Simulation summary

InV2Cl6 [P2/m] by HSE06 hybrid DFT => calculated min. direct gap 1.48 eV
ordered Sr₀.₅Ca₀.₅UO₄ [C2/m, no. 12] by HSE06 hybrid DFT => calculated min. direct gap 3.67 eV
Cs6RbSiAs7S15 [P1] by HSE06 hybrid DFT => calculated min. direct gap 2.80 eV
InNbO3 [R3m] by HSE06 hybrid DFT => calculated min. direct gap 1.36 eV
TlCuZrS₃ [Cmcm, no. 63] by HSE06 hybrid DFT => calculated min. direct gap 1.57 eV, bandgap calculated with spin–orbit coupling (SOC) 1.54 eV
NaSrSbSe₃ [P1, no. 1] by HSE06 hybrid DFT => calculated min. direct gap 2.26 eV
ScInS₂ [C2/c, no. 15] by HSE06 hybrid DFT => calculated min. direct gap 1.69 eV, bandgap calculated with spin–orbit coupling (SOC) 1.47 eV
Zn₃BeAlAsS₄ [C2, no. 5] by HSE06 hybrid DFT => calculated min. direct gap 2.84 eV
BeCN₂ [I-4m2, no. 119] by HSE06 hybrid DFT => calculated min. direct gap 5.53 eV
YZn₃P₃ [P6₃/mmc, no. 194] by HSE06 hybrid DFT => calculated min. direct gap 1.97 eV, bandgap calculated with spin–orbit coupling (SOC) 0.78 eV
TiV₂O₇ [C2/m, no. 12] by HSE06 hybrid DFT => calculated min. direct gap 3.06 eV
Ca₃WO₆ [R-3, no. 148] by HSE06 hybrid DFT => calculated min. direct gap 4.90 eV
CaPbZnGa₂GeO₈ [Pc, no. 7] by HSE06 hybrid DFT => calculated min. direct gap 4.88 eV
Mg₃B₂N₄ [Ccce, no. 68] by HSE06 hybrid DFT => calculated min. direct gap 4.26 eV, density 1.90 g/cm³, formation energy ΔE_cp relative to the most competing phases 101 meV per atom
Ni₄PtO₆ [Fddd, no. 70] by r²SCAN+U => calculated min. direct gap 2.27 eV
LiHgI₃ [I-4, no. 82] by r²SCAN+rVV10 => calculated min. direct gap 1.80 eV
Zn2GeSiAs4 [I-4] by HSE06 hybrid DFT => calculated min. direct gap 1.59 eV, bandgap calculated with spin–orbit coupling (SOC) 1.35 eV
rock-salt MgSe [Fm-3m] by HSE06 hybrid DFT => calculated min. direct gap 3.61 eV, bandgap calculated with spin–orbit coupling (SOC) 2.53 eV [lab value: MgSe (zinc blende, F-43m): band gap 4.05 eV (300 K)]
Ca₄TiN₄ [P-1, no. 2] by r²SCANh => calculated min. direct gap 2.67 eV, density 3.12 g/cm³, formation energy ΔE_cp relative to the most competing phases -52 meV per atom
Zn2Hf5O12 [P-1] by PBE0 => calculated min. direct gap 6.60 eV, density 9.14 g/cm³
Ba₅Bi₂Te₂ [R-3m, no. 166] by HSE06 hybrid DFT => calculated min. direct gap 1.70 eV, bandgap calculated with spin–orbit coupling (SOC) 1.21 eV
La₃TaSeS₆ [P6₃, no. 173] by HSE06 hybrid DFT => calculated min. direct gap 2.38 eV
chalcopyrite CuBSe₂ by HSE06 hybrid DFT => calculated min. direct gap 2.39 eV, bandgap calculated with spin–orbit coupling (SOC) 2.35 eV
SiC [Pbca, no. 61] by HSE06 hybrid DFT => calculated min. direct gap 3.94 eV [lab value: SiC (3C, F-43m): smallest direct gap 6.0 eV (298 K)]
GaOF [Pnma, no. 62] by HSE06 hybrid DFT => calculated min. direct gap 5.07 eV
Pb₃TiO₆ [Cmc2₁, no. 36] by HSE06 hybrid DFT => calculated min. direct gap 2.14 eV, bandgap calculated with spin–orbit coupling (SOC) 1.92 eV
RbNaTl₂V₂O₇ [P3, no. 143] by HSE06 hybrid DFT => calculated min. direct gap 3.21 eV, bandgap calculated with spin–orbit coupling (SOC) 2.96 eV
TaAsO₄ [P2₁/c, no. 14] by HSE06 hybrid DFT => calculated min. direct gap 4.60 eV, bandgap calculated with spin–orbit coupling (SOC) 4.38 eV
Zn(OH)F [Pnma, no. 62] by HSE06 hybrid DFT => calculated min. direct gap 5.13 eV, density 4.46 g/cm³
NdTiO₂N [P2₁2₁2₁, no. 19] by HSE06+D3 (remark: 4f levels left out) => calculated min. direct gap 2.84 eV, bandgap calculated with spin–orbit coupling (SOC) 2.82 eV
V5O6 [C2/c] by HSE06 hybrid DFT => calculated min. direct gap 1.32 eV, density 5.17 g/cm³, formation energy ΔE_cp relative to the most competing phases 7 meV per atom
SrAs₂O₆ [P-31m, no. 162] by HSE06 hybrid DFT => calculated min. direct gap 6.00 eV, density 4.96 g/cm³, formation energy ΔE_cp relative to the most competing phases -80 meV per atom